First-principles data

crystal	symmetry	theory	SnGe₂Se₆–SnSi₂Se₆ mixing energy (C2/c endmembers as reference) [meV atom⁻¹]
Sn₂Si₃GeSe₁₂	P1	r²SCAN	-0.328
SnSiGeSe₆	C2	r²SCAN	-1.192